DFT results

r²SCAN0 predicts that Sr4Ca11ZnO16 (I4/mmm) has a theoretical band gap of 6.09 eV.
Experimentally, Co2Al5 (P63/mmc) has a density of 4.329 g/cm³ (X-ray). DFT (r2SCAN) gives Co2Al5 (P63/mmc, no. 194) a density of 4.46 g/cm³, an energy above competing phases of -17 meV/atom, a cohesive energy of 4.32 eV/atom and a states at Fermi level of 0.12 per eV per atom.
r²SCANh gives pyrochlore lutetium stannate an energy of formation of -2.80 eV/atom.
the study of doping limits (r²SCAN+rVV10, against HSE06's band edges) predicts that InSbTe3 (R3m, no. 160) has a n-type doping limit below the conduction-band bottom of -0.14 eV, a p-type doping limit above the valence-band top of -0.28 eV and a higher doping limit of -0.14 eV.
r²SCAN+rVV10 predicts that La7Ta3W4O30 (R3, no. 146) has a net moment of 0.00 μB/atom.
DFT (r2SCAN) predicts that Ca16GaAl23O52 (I-4, no. 82) has a net moment of 0.00 μB/atom.
DFT (r2SCAN) predicts that Ta2ReTc (Fm-3m, no. 225) has a bulk modulus of 286 GPa.
hybrid DFT (HSE06) predicts that Ba7Nb4MoO20 (P3m1, no. 156) has a net moment of 0.00 μB/atom.